- RbTlTi2O5 (Cm): r²SCAN formation energy from the elements -2.68 eV/atom
- TlSc(SO4)2 (P-3m1): r²SCAN ion-clamped dielectric constant 2.84